DFT results

crystal  system  method  remark  top-interface CBO shift from the stoichiometric-interface value [eV]
ferroelectric Pca2_1 Hf0.5Zr0.5O2(001) film sandwiched between W(110) electrodes under short-circuit conditions  8 cation planes thick, ordered alloy, bcc W strained to fit the film, abrupt single-domain model, polarization counted from cubic fluorite, with 1/2 O added and 1/2 H added for each outermost cation at its top interface, polarized away from the top interface  TASK on r2SCAN+rVV10 geometries  not checked against measurements  0.09